{"compound": "Zn_i in amorphous Ru72B28", "system": "relaxed from the largest voids, mean over sites", "method": "DFT (r2SCAN)", "remark": "a learned potential made the glass", "Zn Bader charge at the local minimum [e]": 0.34, "Bader atomic volume of Zn in the relaxed resting position [Å3]": 10.3, "local moment on the Zn atom at its resting site [Bohr magnetons]": 0, "nearest-neighbor distance of Zn in the relaxed structure [angstrom]": 2.22}
{"compound": "Ti3SiC2", "space_group": "P63/mmc", "system": "Zn migration by the interstitial mechanism", "method": "DFT (r2SCAN)", "Bader charge of Zn in the lowest-energy configuration [e]": -0.67, "magnetic moment of Zn in the lowest-energy state [Bohr magnetons]": 0, "defect-induced volume change upon relaxation, lowest-energy state [Å3]": 11.6, "shortest Zn–Si interatomic distance in the most stable configuration [angstrom]": 2.30, "shortest Zn–Ti interatomic distance in the most stable configuration [angstrom]": 2.71}
{"compound": "pristine wurtzite ZnO(10-10)", "system": "surface Zn atom (bonded to 3 O, and to Cl of the adsorbate; level with the adsorbate-free surface's top heavy atom) beside reacted SiMe3Cl (split into C3H9Si (on O) and Cl (on Zn)), coverage 0.75 per nm²", "method": "r2SCAN on r2SCAN+rVV10 geometries", "remark": "other products may be lower", "Bader atomic charge q(Zn) in the electronic ground state [e]": 1.25, "Bader charge of Zn with the core hole (hole charge included) [e]": 1.82}
{"compound": "α-GaN", "system": "Zn_{Ga}–Li_{i}, charge 0, atom: Zn with 4 N at 1.93 to 2.11 Å and 1 Li at 2.24 Å, part of the defect", "method": "DFT (r2SCAN)", "ground-state q_Bader(Zn) [e]": 1.06}
{"compound": "AlCTi2", "space_group": "P63/mmc", "system": "interstitial Zn diffusion", "method": "DFT (r2SCAN)", "Bader charge of Zn in the lowest-energy configuration [e]": -2.17, "magnetic moment of Zn in the lowest-energy state [Bohr magnetons]": 0, "defect-induced volume change upon relaxation, lowest-energy state [Å3]": 9.8, "shortest Zn–Al interatomic distance in the most stable configuration [angstrom]": 2.29, "shortest Zn–Ti interatomic distance in the most stable configuration [angstrom]": 2.85}
{"compound": "β-Ga2O3", "space_group": "C2/m", "system": "In_{Ga}–Zn_{Ga}, charge -1, on the Ga site with 6 O at 1.94 to 2.07 Å, atom: Zn with 6 O at 1.99 to 2.24 Å, part of the defect", "method": "DFT (r2SCAN)", "ground-state q_Bader(Zn) [e]": 1.38}
{"compound": "RuTi", "space_group": "Pm-3m", "system": "Zn on Ru's site", "method": "DFT (r2SCAN)", "partial charge on zinc from Bader analysis [e]": -0.58, "local magnetic moment on Zn [Bohr magnetons]": 0, "defect relaxation volume [Å3]": 1.4, "minimum Zn-Ti distance [angstrom]": 2.67, "minimum Zn-Ru distance [angstrom]": 3.05}
{"compound": "NZr", "space_group": "Fm-3m", "system": "additional atom of zinc, having taken the site of one N, which it pushed off", "method": "DFT (r2SCAN)", "partial charge on zinc from Bader analysis [e]": -0.99, "local magnetic moment on Zn [Bohr magnetons]": 0, "defect relaxation volume [Å3]": 22.4, "minimum Zn-N distance [angstrom]": 1.86}